Simulation summary

| compound | symmetry | theory | result |
|---|---|---|---|
| rhombohedral Li3BiS3 | R-3, #148 | Boltzmann equation in the hybrid HSE06 | HSE06 BTE fraction of phonon thermal conductivity arising from intermode tunneling at room temperature 17.00 %; maximum-to-minimum directional phonon thermal conductivity ratio at room temperature from HSE06 1.09; κ_L along the lowest-κ_L direction (HSE06, 300 K) 1.62 W m-1 K-1; mean relative phonon linewidth at room temperature (HSE06) 4.4 %; HSE06-BTE ⟨κ_l⟩ at room temperature 1.72 W m-1 K-1 |
| tetragonal ordered In0.5Al0.5P | P-4m2, #115 | Boltzmann equation in the hybrid HSE06 | HSE06 BTE fraction of phonon thermal conductivity arising from intermode tunneling at room temperature 0.15 %; κ_L,max/κ_L,min at room temperature (HSE06, BTE) 1.45; lowest directional lattice thermal conductivity at room temperature from the Boltzmann transport equation with HSE06 30.36 W m-1 K-1; HSE06-BTE average phonon linewidth normalized by frequency at room temperature 0.54 %; HSE06-BTE ⟨κ_l⟩ at room temperature 39.49 W m-1 K-1; average lattice thermal conductivity at room temperature for a grain size of 20 nm (HSE06) 5.94 W m-1 K-1 |
| InAlSb2 | P-4m2 | Boltzmann equation in the hybrid HSE06 | HSE06 BTE fraction of phonon thermal conductivity arising from intermode tunneling at room temperature 0.15 %; κ_L,max/κ_L,min at room temperature (HSE06, BTE) 1.28; lowest directional lattice thermal conductivity at room temperature from the Boltzmann transport equation with HSE06 15.25 W m-1 K-1; HSE06-BTE average phonon linewidth normalized by frequency at room temperature 0.49 %; HSE06-BTE ⟨κ_l⟩ at room temperature 18.14 W m-1 K-1; average lattice thermal conductivity at room temperature for a grain size of 20 nm (HSE06) 2.98 W m-1 K-1 |
| orthorhombic MnV2O5 | Cmcm, #63 | Boltzmann equation in the hybrid HSE06 | HSE06 BTE fraction of phonon thermal conductivity arising from intermode tunneling at room temperature 5.91 %; mean relative phonon linewidth at room temperature (HSE06) 2.5 % |